Calculated properties

We ran harmonic transition-state theory on RPBE//rev-vdW-DF2 on the surface reaction CH3CO* + O* ⟶ CH2CO* + OH* on the Ir(111) slab (remark: the barrier may be too low, as DFT didn't follow the whole path) and found that its log10(k_f/s⁻¹) at 200 °C, per site at unit coverages is -1.9, its log10(k_f/s⁻¹) at 300 °C, per site at unit coverages is 0.5, its log10(k_f/s⁻¹) at 400 °C, per site at unit coverages is 2.2 and its log10 of the reverse reaction rate per site in s⁻¹ at unit coverages and 300 °C is 7.3.
When the reaction SiCl2I* → SiCl2* + I* on Si-terminated TaSi2(10-12) is calculated with harmonic transition-state theory on rev-vdW-DF2 (remark: this method missed its lab check on barriers), the base-10 logarithm of the forward reaction rate constant in s⁻¹ at 200 °C is 11.7, the base-10 logarithm of the forward reaction rate constant in s⁻¹ at 300 °C is 11.9 and the base-10 logarithm of the forward reaction rate constant in s⁻¹ at 400 °C is 12.0.
We ran harmonic transition-state theory on optB88-vdW//rev-vdW-DF2 on the reaction CNH* → NH* + C* on Mo(110) (remark: the same calculation in rev-vdW-DF2 missed its lab check on barriers) and found that its base-10 logarithm of the forward reaction rate constant in s⁻¹ at 200 °C is 3.4, its base-10 logarithm of the forward reaction rate constant in s⁻¹ at 300 °C is 5.1, its base-10 logarithm of the forward reaction rate constant in s⁻¹ at 400 °C is 6.3 and its log10 of the reverse reaction rate per site in s⁻¹ at unit coverages and 300 °C is -4.6.
We ran harmonic transition-state theory on r²SCAN+rVV10//rev-vdW-DF2 on the reaction Ru(cyclo[CH2CHCHCHCHCH])(CO)3* → Ru(CO)3* + cyclo[CH2CHCHCHCHCH]* on Ru(10-15) (remark: the same calculation in rev-vdW-DF2 missed its lab check on barriers) and found that its base-10 logarithm of the forward reaction rate constant in s⁻¹ at 200 °C is 9.1, its base-10 logarithm of the forward reaction rate constant in s⁻¹ at 300 °C is 9.8, its base-10 logarithm of the forward reaction rate constant in s⁻¹ at 400 °C is 10.3 and its log10 of the reverse reaction rate per site in s⁻¹ at unit coverages and 300 °C is 0.6.
When the reaction Ni(iPr-amd)2* → Ni(CH3CH(CH3)NC(CH3)NC(CH3)CH3)(iPr-amd)* + H* on Al/Ni-terminated NiAl(110) precovered with 21.9 Ni per nm² (1.64 nm² cell, iPr-amd: N,N'-diisopropylacetamidinate) is calculated with harmonic transition-state theory on optB88-vdW//rev-vdW-DF2 (remark: the same calculation in rev-vdW-DF2 missed its lab check on clean surfaces' barriers; the barrier may be far too high, as the path may not begin at the reactant's lowest pose; the surface itself rearranges; may be too fast, as any rise to the separated fragments isn't counted), the base-10 logarithm of the forward reaction rate constant in s⁻¹ at 200 °C is 2.3, the base-10 logarithm of the forward reaction rate constant in s⁻¹ at 300 °C is 4.0, the base-10 logarithm of the forward reaction rate constant in s⁻¹ at 400 °C is 5.2 and the log10 of the reaction probability per gas-surface collision at 300 °C is 0.0.
When the reaction SiICH2CHCH2* → SiCH2CHCH2* + I* on Co/Si-terminated CoSi(100) is calculated with harmonic transition-state theory on rev-vdW-DF2 (remark: this method missed its lab check on barriers), the base-10 logarithm of the forward reaction rate constant in s⁻¹ at 200 °C is 8.0, the base-10 logarithm of the forward reaction rate constant in s⁻¹ at 300 °C is 8.7, the base-10 logarithm of the forward reaction rate constant in s⁻¹ at 400 °C is 9.2 and the log10 of the reverse reaction rate per site in s⁻¹ at unit coverages and 300 °C is 11.3.
When the reaction AlHI(a) → AlI(a) + H(a) on Al-terminated γ-TiAl(110) is calculated with harmonic transition-state theory on r²SCAN+rVV10//rev-vdW-DF2 (remark: the same calculation in rev-vdW-DF2 missed its lab check on barriers; no saddle, as the path falls straight to the products; the slab's lower magnetic state isn't used), the base-10 logarithm of the forward reaction rate constant in s⁻¹ at 200 °C is 11.8, the base-10 logarithm of the forward reaction rate constant in s⁻¹ at 300 °C is 11.9, the base-10 logarithm of the forward reaction rate constant in s⁻¹ at 400 °C is 12.0 and the log10 of the reverse reaction rate per site in s⁻¹ at unit coverages and 300 °C is 6.9.
When the reaction CH3Cl* → CH3* + Cl* on Si-terminated ZrSi2(021) (axes c < a < b) is calculated with harmonic transition-state theory on r²SCAN+rVV10//rev-vdW-DF2 (remark: the same calculation in rev-vdW-DF2 missed its lab check on barriers), the base-10 logarithm of the forward reaction rate constant in s⁻¹ at 200 °C is 10.8, the base-10 logarithm of the forward reaction rate constant in s⁻¹ at 300 °C is 11.3, the base-10 logarithm of the forward reaction rate constant in s⁻¹ at 400 °C is 11.7, the log10 of the reverse reaction rate per site in s⁻¹ at unit coverages and 300 °C is -11.7 and the log10 of the reaction probability per gas-surface collision at 300 °C is -0.4.
We ran harmonic transition-state theory on rev-vdW-DF2 on the reaction TiCp(NH)Cl3* → TiCpCl3* + NH* on N/Ti-terminated TiN(100) (remark: this method missed its lab check on barriers) and found that its base-10 logarithm of the forward reaction rate constant in s⁻¹ at 200 °C is -10.1, its base-10 logarithm of the forward reaction rate constant in s⁻¹ at 300 °C is -5.8, its base-10 logarithm of the forward reaction rate constant in s⁻¹ at 400 °C is -2.8 and its log10 of the reverse reaction rate per site in s⁻¹ at unit coverages and 300 °C is 7.1.
When the surface reaction H2O* + F* ⟶ HF* + OH* on the W(110) slab is calculated with harmonic transition-state theory on rev-vdW-DF2 (remark: this method missed its lab check on barriers; a lower minimum lies just before the saddle), the log10(k_f/s⁻¹) at 200 °C, per site at unit coverages is 8.2, the log10(k_f/s⁻¹) at 300 °C, per site at unit coverages is 9.0 and the log10(k_f/s⁻¹) at 400 °C, per site at unit coverages is 9.5.
When the reaction Co(CO)* → Co* + CO* on Si-terminated CoSi2(111) precovered with 16.1 Si per nm² (slab cell with a surface area of 1.12 nm²) is calculated with harmonic transition-state theory on optB88-vdW//rev-vdW-DF2 (remark: the same calculation in rev-vdW-DF2 missed its lab check on clean surfaces' barriers; the saddle has no imaginary mode on a rigid slab), the base-10 logarithm of the forward reaction rate constant in s⁻¹ at 200 °C is -6.4, the base-10 logarithm of the forward reaction rate constant in s⁻¹ at 300 °C is -3.1, the base-10 logarithm of the forward reaction rate constant in s⁻¹ at 400 °C is -0.7 and the log10 of the reverse reaction rate per site in s⁻¹ at unit coverages and 300 °C is 12.5.
We ran harmonic transition-state theory on r²SCAN+rVV10//rev-vdW-DF2 on the reaction Co(acac)* + O* → Co(CH3C(O)CHC(CH2)O)* + OH* on Co(0001) (acac: acetylacetonate) (remark: the same calculation in rev-vdW-DF2 missed its lab check on barriers; the barrier may be too low, as DFT didn't follow the whole path) and found that its log10(k_f/s⁻¹) at 200 °C, per site at unit coverages is 4.0, its log10(k_f/s⁻¹) at 300 °C, per site at unit coverages is 5.5, its log10(k_f/s⁻¹) at 400 °C, per site at unit coverages is 6.6 and its log10 of the reverse reaction rate per site in s⁻¹ at unit coverages and 300 °C is 2.4.
When CHNH* → CH* + NH* on Ni-terminated δ-Ni2Si(100) (lattice parameters b < a < c) is calculated with harmonic transition-state theory on optB88-vdW//rev-vdW-DF2 (remark: the same calculation in rev-vdW-DF2 missed its lab check on barriers), the base-10 logarithm of the forward reaction rate constant in s⁻¹ at 200 °C is -1.9, the base-10 logarithm of the forward reaction rate constant in s⁻¹ at 300 °C is 0.7, the base-10 logarithm of the forward reaction rate constant in s⁻¹ at 400 °C is 2.6 and the log10 of the reverse reaction rate per site in s⁻¹ at unit coverages and 300 °C is 4.5.
When the reaction Al(CH3CH(CH2)CH3)(iPr-amd)* → Al(iPr-amd)* + CH3CH(CH2)CH3* on Al-terminated θ-CuAl2(001) (iPr-amd: N,N'-diisopropylacetamidinate) is calculated with harmonic transition-state theory on RPBE//rev-vdW-DF2 (remark: the saddle has no imaginary mode on a rigid slab), the base-10 logarithm of the forward reaction rate constant in s⁻¹ at 200 °C is 3.5, the base-10 logarithm of the forward reaction rate constant in s⁻¹ at 300 °C is 5.2, the base-10 logarithm of the forward reaction rate constant in s⁻¹ at 400 °C is 6.3 and the log10 of the reverse reaction rate per site in s⁻¹ at unit coverages and 300 °C is 5.2.
When the dissociation of adsorbed Cp into adsorbed cyclo[CCHCHCHCH] and an adsorbed H atom on the Al-terminated Al3Ta(110) surface is calculated with harmonic transition-state theory on optB88-vdW//rev-vdW-DF2 (remark: the same calculation in rev-vdW-DF2 missed its lab check on barriers), the base-10 logarithm of the forward reaction rate constant in s⁻¹ at 200 °C is -3.4, the base-10 logarithm of the forward reaction rate constant in s⁻¹ at 300 °C is -0.6, the base-10 logarithm of the forward reaction rate constant in s⁻¹ at 400 °C is 1.4 and the log10 of the reverse reaction rate per site in s⁻¹ at unit coverages and 300 °C is 6.0.
When the ligand detachment step on RuAl(100) with Al termination (Ru(CH3C(CH2)CH3)Cl(CO)3* → RuCl(CO)3* + CH3C(CH2)CH3*) is calculated with harmonic transition-state theory on optB88-vdW//rev-vdW-DF2 (remark: the same calculation in rev-vdW-DF2 missed its lab check on barriers; only an estimate, as no saddle converged), the base-10 logarithm of the forward reaction rate constant in s⁻¹ at 200 °C is 11.4, the base-10 logarithm of the forward reaction rate constant in s⁻¹ at 300 °C is 11.9, the base-10 logarithm of the forward reaction rate constant in s⁻¹ at 400 °C is 12.2 and the log10 of the reverse reaction rate per site in s⁻¹ at unit coverages and 300 °C is 5.8.
When the elementary step HCHO* → HCO* + H* on the Ru/Si-terminated (110) surface of RuSi in the CsCl structure type is calculated with harmonic transition-state theory on r²SCAN+rVV10//rev-vdW-DF2 (remark: the same calculation in rev-vdW-DF2 missed its lab check on barriers), the base-10 logarithm of the forward reaction rate constant in s⁻¹ at 200 °C is 8.3, the base-10 logarithm of the forward reaction rate constant in s⁻¹ at 300 °C is 9.1, the base-10 logarithm of the forward reaction rate constant in s⁻¹ at 400 °C is 9.7, the log10 of the reverse reaction rate per site in s⁻¹ at unit coverages and 300 °C is 8.3 and the log10 of the reaction probability per gas-surface collision at 300 °C is -0.1.
When the reaction NiCl2* + H* → NiCl* + HCl* on the Ni/Si-terminated NiSi(111) surface is calculated with harmonic transition-state theory on r²SCAN+rVV10//rev-vdW-DF2 (remark: the same calculation in rev-vdW-DF2 missed its lab check on barriers; the saddle is only one stage's, and another may be higher; a lower minimum lies just before the saddle; DFT didn't follow the whole path), the log10(k_f/s⁻¹) at 200 °C, per site at unit coverages is -0.5, the log10(k_f/s⁻¹) at 300 °C, per site at unit coverages is 1.9 and the log10(k_f/s⁻¹) at 400 °C, per site at unit coverages is 3.6.
We ran harmonic transition-state theory on RPBE//rev-vdW-DF2 on the reaction Rh(C2H4)* → Rh* + C2H4* on Si-terminated MnP-type RhSi(011) (axes b < a < c) and found that its base-10 logarithm of the forward reaction rate constant in s⁻¹ at 200 °C is -1.6, its base-10 logarithm of the forward reaction rate constant in s⁻¹ at 300 °C is 0.8, its base-10 logarithm of the forward reaction rate constant in s⁻¹ at 400 °C is 2.5 and its log10 of the reverse reaction rate per site in s⁻¹ at unit coverages and 300 °C is 6.0.
When dissociation of adsorbed CH3 into adsorbed CH2 and an adsorbed H atom on Si-terminated PtSi(011) (axes b < a < c) is calculated with harmonic transition-state theory on RPBE//rev-vdW-DF2, the base-10 logarithm of the forward reaction rate constant in s⁻¹ at 200 °C is -8.6, the base-10 logarithm of the forward reaction rate constant in s⁻¹ at 300 °C is -4.9, the base-10 logarithm of the forward reaction rate constant in s⁻¹ at 400 °C is -2.3 and the log10 of the reverse reaction rate per site in s⁻¹ at unit coverages and 300 °C is 3.8.
When F atom transfer from adsorbed SiH3F to the Si-terminated NiSi2(111) surface, leaving SiH3* is calculated with harmonic transition-state theory on RPBE//rev-vdW-DF2, the base-10 logarithm of the forward reaction rate constant in s⁻¹ at 200 °C is 0.3, the base-10 logarithm of the forward reaction rate constant in s⁻¹ at 300 °C is 2.3, the base-10 logarithm of the forward reaction rate constant in s⁻¹ at 400 °C is 3.8, the log10 of the reverse reaction rate per site in s⁻¹ at unit coverages and 300 °C is -3.7 and the log10 of the reaction probability per gas-surface collision at 300 °C is -13.6.
We ran harmonic transition-state theory on r²SCAN+rVV10//rev-vdW-DF2 on the reaction Si3H8* + Cl* → SiH3SiH2SiH2* + HCl* on Si-terminated C54-TiSi2(111) precovered with 10.3 Cl per nm² (slab cell with a surface area of 1.36 nm²) (remark: the same calculation in rev-vdW-DF2 missed its lab check on clean surfaces' barriers; the surface itself rearranges; the layer rearranges into a lower form than its reference; an adsorbed state may be short-lived; it may split as it lands; the layer has a lower arrangement that the search missed; the barrier may be too high, as the path starts above the reactants' lowest state; may include a further rebuilding of the surface) and found that its log10(k_f/s⁻¹) at 200 °C, per site at unit coverages is -24.4, its log10(k_f/s⁻¹) at 300 °C, per site at unit coverages is -18.3 and its log10(k_f/s⁻¹) at 400 °C, per site at unit coverages is -14.0.
We ran harmonic transition-state theory on r²SCAN+rVV10//rev-vdW-DF2 on CH2CCH* → CH2CC* + H* on the Mo/N-terminated β-Mo2N(001) surface (remark: the same calculation in rev-vdW-DF2 missed its lab check on barriers; the program warned about an electronic state) and found that its base-10 logarithm of the forward reaction rate constant in s⁻¹ at 200 °C is 11.3, its base-10 logarithm of the forward reaction rate constant in s⁻¹ at 300 °C is 11.6, its base-10 logarithm of the forward reaction rate constant in s⁻¹ at 400 °C is 11.8 and its log10 of the reverse reaction rate per site in s⁻¹ at unit coverages and 300 °C is 8.8.
We ran harmonic transition-state theory on optB88-vdW//rev-vdW-DF2 on the reaction NC(O)O* → NCO* + O* on Cu(111) (remark: the same calculation in rev-vdW-DF2 missed its lab check on barriers) and found that its base-10 logarithm of the forward reaction rate constant in s⁻¹ at 200 °C is 10.5, its base-10 logarithm of the forward reaction rate constant in s⁻¹ at 300 °C is 10.9, its base-10 logarithm of the forward reaction rate constant in s⁻¹ at 400 °C is 11.2 and its log10 of the reverse reaction rate per site in s⁻¹ at unit coverages and 300 °C is 2.5.
We ran harmonic transition-state theory on rev-vdW-DF2 on dissociation of adsorbed SiCl2F into adsorbed SiClF and an adsorbed Cl atom on Si-terminated IrSi(011) (axes b < a < c) (remark: this method missed its lab check on barriers) and found that its base-10 logarithm of the forward reaction rate constant in s⁻¹ at 200 °C is 12.5, its base-10 logarithm of the forward reaction rate constant in s⁻¹ at 300 °C is 12.6, its base-10 logarithm of the forward reaction rate constant in s⁻¹ at 400 °C is 12.6 and its log10 of the reverse reaction rate per site in s⁻¹ at unit coverages and 300 °C is 7.2.
We ran harmonic transition-state theory on r²SCAN+rVV10//rev-vdW-DF2 on I atom transfer from adsorbed MoOI2 to the Si-terminated Mo3Si(110) surface, leaving MoOI* (remark: the same calculation in rev-vdW-DF2 missed its lab check on barriers) and found that its base-10 logarithm of the forward reaction rate constant in s⁻¹ at 200 °C is 9.3, its base-10 logarithm of the forward reaction rate constant in s⁻¹ at 300 °C is 9.9, its base-10 logarithm of the forward reaction rate constant in s⁻¹ at 400 °C is 10.3 and its log10 of the reverse reaction rate per site in s⁻¹ at unit coverages and 300 °C is 11.9.
When the reaction HCOOH* → HCO* + OH* on Ni(111) is calculated with harmonic transition-state theory on r²SCAN+rVV10//rev-vdW-DF2 (remark: the same calculation in rev-vdW-DF2 missed its lab check on barriers), the base-10 logarithm of the forward reaction rate constant in s⁻¹ at 200 °C is 7.0, the base-10 logarithm of the forward reaction rate constant in s⁻¹ at 300 °C is 7.8, the base-10 logarithm of the forward reaction rate constant in s⁻¹ at 400 °C is 8.5, the log10 of the reverse reaction rate per site in s⁻¹ at unit coverages and 300 °C is 3.9 and the log10 of the reaction probability per gas-surface collision at 300 °C is -1.4.
We ran harmonic transition-state theory on r²SCAN+rVV10//rev-vdW-DF2 on the surface reaction SiHOH_ads → SiOH_ads + H_ads on tetragonal MoSi2(110) terminated by both Mo and Si atoms (remark: the same calculation in rev-vdW-DF2 missed its lab check on barriers) and found that its base-10 logarithm of the forward reaction rate constant in s⁻¹ at 200 °C is 5.6, its base-10 logarithm of the forward reaction rate constant in s⁻¹ at 300 °C is 7.0, its base-10 logarithm of the forward reaction rate constant in s⁻¹ at 400 °C is 8.0 and its log10 of the reverse reaction rate per site in s⁻¹ at unit coverages and 300 °C is 7.7.
We ran harmonic transition-state theory on RPBE//rev-vdW-DF2 on AlH3* → AlH2* + H* on Al/Co-terminated CoAl(110) and found that its base-10 logarithm of the forward reaction rate constant in s⁻¹ at 200 °C is 13.0, its base-10 logarithm of the forward reaction rate constant in s⁻¹ at 300 °C is 13.1, its base-10 logarithm of the forward reaction rate constant in s⁻¹ at 400 °C is 13.1, its log10 of the reverse reaction rate per site in s⁻¹ at unit coverages and 300 °C is 11.9 and its log10 of the reaction probability per gas-surface collision at 300 °C is 0.0.
We ran harmonic transition-state theory on rev-vdW-DF2 on the reaction CHC* → CH* + C* on Al/Sc-terminated Al3Sc(111) precovered with 13.8 Al per nm² (slab cell with a surface area of 1.16 nm²) (remark: this method missed its lab check on clean surfaces' barriers; the barrier may be too high, as the path starts above the reactants' lowest state) and found that its base-10 logarithm of the forward reaction rate constant in s⁻¹ at 200 °C is 4.1, its base-10 logarithm of the forward reaction rate constant in s⁻¹ at 300 °C is 5.7, its base-10 logarithm of the forward reaction rate constant in s⁻¹ at 400 °C is 6.9 and its log10 of the reverse reaction rate per site in s⁻¹ at unit coverages and 300 °C is -2.7.
When the reaction CF3C(O)2CC(CF3)O* → CC(CF3)O* + CF3C(O)O* on Rh(211) is calculated with harmonic transition-state theory on RPBE//rev-vdW-DF2, the base-10 logarithm of the forward reaction rate constant in s⁻¹ at 200 °C is 11.0, the base-10 logarithm of the forward reaction rate constant in s⁻¹ at 300 °C is 11.4, the base-10 logarithm of the forward reaction rate constant in s⁻¹ at 400 °C is 11.8 and the log10 of the reverse reaction rate per site in s⁻¹ at unit coverages and 300 °C is -13.3.
When Al(N(CH3)2)2F → Al(N(CH3)2)F + N(CH3)2 (all species adsorbed, RhAl(110), Al/Rh termination) is calculated with harmonic transition-state theory on RPBE//rev-vdW-DF2, the base-10 logarithm of the forward reaction rate constant in s⁻¹ at 200 °C is 6.4, the base-10 logarithm of the forward reaction rate constant in s⁻¹ at 300 °C is 7.7, the base-10 logarithm of the forward reaction rate constant in s⁻¹ at 400 °C is 8.5, the log10 of the reverse reaction rate per site in s⁻¹ at unit coverages and 300 °C is 8.8 and the log10 of the reaction probability per gas-surface collision at 300 °C is -2.1.